First-principles data

Crystal; Symmetry; Theory; Result
tetragonal Pd3Cu6Te5; I4/mmm, #139; r2SCAN, intrinsic part, bands filled at 300 K; "r2SCAN SHC 269 ħ/e S/cm; σSH (r2SCAN, spin ∥ spin current) 172 ħ/e S/cm"
cubic CuScGe(100) surface; F-43m, #216; r2SCAN; surface energy 1.5 J/m^2
Zn2SiS2; Cm; r2SCAN; formation energy per atom -0.7 eV atom⁻¹
Pb4Zr3TiO12; Pm; HSE06; net spin moment 0.0 μB/atom